First-principles data

Within DFT (PBEsol), CdZnCu4Ge2Te8 (C2) is found to have a formation energy from the elements of -0.11 eV/atom.
Within PET-MAD-S 1.6 (machine-learned potential), InKH (R-3m) is found to have a formation energy from the elements of -0.25 eV/atom.
Ni5PdFeMn3 (Pmm2) was studied in SevenNet-l3i5 (machine-learned potential) (remark: doubtful: it relaxed to a cell whose proportions differ from the given one's by over 8%), where its formation energy from the elements equals -0.05 eV/atom.
Ga4Ni8V3Zr (Pm-3m) was studied in PET-OMat-S (machine-learned potential), where its formation energy from the elements equals -0.34 eV/atom.